{"compound": "diamond cubic Si", "system": "antimony at a substitutional site complexed with a carbon interstitial, most stable configuration of each charge state", "method": "HSE06", "remark": "a charge isn't stable at this strain", "ε(0/-1) − E_VBM at +2% (001) biaxial strain, lowest-energy orientation [eV]": 0.899}